{"compound": "α-tin", "space_group": "Fd-3m, No. 227", "system": "(311)-oriented surface, 5.9 Å film, hydrogen-capped", "method": "SCAN+rVV10", "conduction band minimum below the vacuum level [eV]": 3.8}
{"compound": "Ca2HgBr6", "space_group": "C2/m", "system": "sheet, 1 layer", "method": "r2SCAN+D3(BJ)", "average electron effective mass [m_0]": 0.86}
{"compound": "MgAu2Bi", "space_group": "P4/mmm", "system": "(110) surface, 12.1 Å film", "method": "HSE12s", "workfunction [eV]": 4.2}
{"compound": "Ru5Ni", "space_group": "R32", "system": "Cu substituting for Ni, 1 in 4", "method": "DFT-HSE06", "ΔE_sub [eV]": 0.4}
{"compound": "ZrNbTe₄", "space_group": "P-3m1, No. 164", "system": "Cr-for-Nb substitution (Cr_Nb), 1 in 4", "method": "PET-OMat-S (machine-learned potential)", "remark": "doubtful: it includes the strain energy of another functional's geometry", "ΔE_sub [eV]": 0.8}
{"compound": "Ti₄WCo₃", "space_group": "P4/mmm, No. 123", "method": "DFT-HSE06", "remark": "doubtful: it includes the strain energy of another functional's geometry", "formation energy per atom [eV/atom]": -0.1}
{"compound": "ThPbI6", "space_group": "P-31c", "system": "S substituting for I, 1 in 24", "method": "DFT-HSE06", "remark": "doubtful: it includes the strain energy of another functional's geometry", "ΔE_sub [eV]": 2.1}
{"compound": "NbPt", "space_group": "Pmma", "system": "(100) surface, 4.6 Å film", "method": "GAM", "remark": "doubtful: it includes the strain energy of another functional's geometry", "specific surface energy [J m⁻²]": 2.2}